First-principles data

compound & space group & functional & real part of the dielectric function at 633 nm & imaginary dielectric function ε$_2$(633 nm) \\
\hline
L21 CuNi$_2$Sb & - & r2SCAN & 3.5 & 5.9 \\
Ir$_9$Y$_2$La & R$\bar{3}$m & r2SCAN & -10 & 33 \\
Al$_8$InSr$_5$ & R$\bar{3}$m & r2SCAN & 1.3 & 20 \\
InIr$_4$La$_2$Si$_3$ & P$\bar{4}$m2 & r2SCAN & 2.8 & 16 \\
Rh$_4$LuB$_4$ & I4$_1$/acd & r2SCAN & 3.5 & 21 \\
CuYCaAs$_2$ & P6$_3$mc & r2SCAN & 21 & 22 \\
K2NaSnAs2 & Ibam & r²SCAN+rVV10 & 6.5 & 10 \\
Ca7Tl3N2 & Cmmm & r2SCAN & 4.3 & 13 \\